Computed values

Crystal & System & Functional & Remark & Quadrupole coupling C_Q of ⁷¹Ga [MHz] \\
\hline
amorphous InGaZnO4 of low density (5.53 g/cm³) & Ga atom (bonded to 4 O; 3.86 Å from the defect) at an O vacancy holding two H (charge +2; as one H on metal and a hydroxyl; the missing O was bonded to 2 In, 1 Ga and 1 Zn; nearest metals Ga at 1.7 Å, Zn at 2.0 Å, In at 2.6 Å, In at 2.9 Å and Ga at 3.1 Å) & HSE06 on r²SCAN geometries & such values missed their lab check; a learned potential made the glass & -7.5 \\